Simulation summary

Calculations on the reaction [C2H3O2]* + Ru(EtCp)2 → EtCp* + [C2H3O2]Ru(EtCp) (Ru(EtCp)2 = bis(ethylcyclopentadienyl)ruthenium) at a full inhibitor layer of acetic acid (bound by AcOH + NH2* → C2H3O2* + NH3; 4.3 per nm²) on a-Si3N4 with 4.3 NH2/nm² and 4.3 NH/nm² (1.16 nm² supercell, gas pressure 10 Pa) with transition-state theory on ωB97M-V//r2SCAN+rVV10 (remark: not checked against measurements; from a constrained structure, not a true saddle; its edge-sharing tetrahedra may be unusually reactive; one patch of a glass that a learned potential made; the slab has a lower form; with estimated vibrations) yield a log10 of the rate constant from the adsorbed state in s⁻¹ at 250 °C of -44.3.